the dissociation of adsorbed BHF2 into adsorbed BHF and F on Ru(0001) was studied in harmonic transition-state theory on rev-vdW-DF2 (remark: this method missed its lab check on barriers; a reactant or product has no intact minimum), where its log10 of the forward rate constant in s⁻¹ at 200 °C equals 5.5, its log10 of the forward rate constant in s⁻¹ at 300 °C equals 6.7, its log10 of the forward rate constant in s⁻¹ at 400 °C equals 7.6 and its reactive sticking coefficient at 300 °C (log10) equals -0.7. the reaction RhO(chd)* → Rh(chd)* + O* on Rh(211) (chd: 1,3-cyclohexadiene) was studied in harmonic transition-state theory on RPBE//rev-vdW-DF2, where its log10 of the forward rate constant in s⁻¹ at 200 °C equals 10.7, its log10 of the forward rate constant in s⁻¹ at 300 °C equals 11.0, its log10 of the forward rate constant in s⁻¹ at 400 °C equals 11.3 and its log10 of the reverse reaction rate per site in s⁻¹ at unit coverages and 300 °C equals 6.9. the surface step MoF* + H* → Mo* + HF* on a Mo(111) surface was studied in harmonic transition-state theory on optB88-vdW//rev-vdW-DF2 (remark: the same calculation in rev-vdW-DF2 missed its lab check on barriers; the saddle is only one stage's, and another may be higher; DFT didn't follow the whole path), where its log10 of the forward rate constant in s⁻¹ at 200 °C, per site at unit coverages equals -8.8, its log10 of the forward rate constant in s⁻¹ at 300 °C, per site at unit coverages equals -4.9, its log10 of the forward rate constant in s⁻¹ at 400 °C, per site at unit coverages equals -2.1 and its log10 of the reverse reaction rate per site in s⁻¹ at unit coverages and 300 °C equals 11.1. the reaction Ir(Cp)* → Ir* + (Cp)* on Ir(111) was studied in harmonic transition-state theory on rev-vdW-DF2 (remark: this method missed its lab check on barriers; DFT didn't follow the whole path), where its log10 of the forward rate constant in s⁻¹ at 200 °C equals -0.8, its log10 of the forward rate constant in s⁻¹ at 300 °C equals 1.2, its log10 of the forward rate constant in s⁻¹ at 400 °C equals 2.6 and its log10 of the reverse reaction rate per site in s⁻¹ at unit coverages and 300 °C equals 7.8. the elementary step CH2C(CH2)NH2* → CH2C(CH)NH2* + H* on β-Mo2N(001) (Mo/N termination) was studied in harmonic transition-state theory on r2SCAN+rVV10//rev-vdW-DF2 (remark: the same calculation in rev-vdW-DF2 missed its lab check on barriers; the program warned about an electronic state), where its log10 of the forward rate constant in s⁻¹ at 200 °C equals 8.4, its log10 of the forward rate constant in s⁻¹ at 300 °C equals 9.1, its log10 of the forward rate constant in s⁻¹ at 400 °C equals 9.7 and its log10 of the reverse reaction rate per site in s⁻¹ at unit coverages and 300 °C equals 6.3.